With r2SCAN ΔSCF on r2SCAN+rVV10 geometries, we obtain for a Ti atom (in Cl3Ti; bonded to 3 Cl, and to 2 O of the surface) of the adsorbed product of the step O-H* + TiCl4 → O-TiCl3* + HCl on amorphous InGaZnO₄ with a surface OH density of 6.9 nm⁻² (θ = 0.86 nm⁻²) (remark: not checked against measurements; one small patch, and a learned potential made the glass; the surface is metastable, as it has a lower form; the product may have lower forms; less sure for a transition metal in a compound) an initial-state part of BE(Ti 2p3/2) − BE(2p3/2 of Ti bonded to 4 Cl in TiCl₄ gas) of -1.09 eV. Calculations on a surface Ti atom (bonded to 5 N, and to N of the adsorbate; 0.1 Å below the adsorbate-free surface's top heavy atom; one of 2 alike) beside intact adsorbed SiMe2(NMe2)2 on clean TiN(100) (θ = 0.86 nm⁻²) with r2SCAN ΔSCF on r2SCAN+rVV10 geometries (remark: its lab check passed, but had no case like this) yield a Ti 2p3/2 core-level shift excluding final-state screening, relative to the same line of the substrate of 0.26 eV. With r2SCAN ΔSCF on r2SCAN+rVV10 geometries, we obtain for a surface Ti atom (bonded to 5 O, and to N of the adsorbate; 0.8 Å below the adsorbate-free surface's top heavy atom; one of 2 alike) beside the adsorbed product of the step Hf(NMe2)4 → Hf(NMe2)3* + NMe2* on pristine (101) facet of anatase TiO₂ (θ = 0.86 nm⁻²) (remark: its lab check passed, but had no case like this; the product may have lower forms; less sure for a transition metal in a compound) a Ti 2p3/2 core-level shift excluding final-state screening, relative to the same line of the substrate of -0.14 eV. Calculations on a Ti atom (in Cl3Ti; bonded to 3 Cl, and to 2 O of the surface) of reacted TiCl4 (split into Cl3Ti (on Hf and O) and Cl (on Hf)) on clean monoclinic HfO₂(001) slab (θ = 0.95 nm⁻²) with r2SCAN ΔSCF on r2SCAN+rVV10 geometries (remark: not checked against measurements; the surface is metastable, as it has a lower form; other products may be lower; less sure for a transition metal in a compound) yield an initial-state part of BE(Ti 2p3/2) − BE(2p3/2 of Ti bonded to 4 Cl in TiCl₄ gas) of -0.41 eV. With r2SCAN ΔSCF on r2SCAN+rVV10 geometries, we obtain for a Ti atom (in Br3Ti; bonded to 3 Br, and to 4 Si of the surface) of reacted TiBr4 (split into Br3Ti (on Si) and Br (on Si)) on bare Si(100) slab with p(2×2) dimer buckling (θ = 0.85 nm⁻²) (remark: not checked against measurements; other products may be lower; less sure for a transition metal in a compound) an initial-state part of BE(Ti 2p3/2) − BE(2p3/2 of Ti bonded to 4 Br in TiBr₄ gas) of -0.40 eV.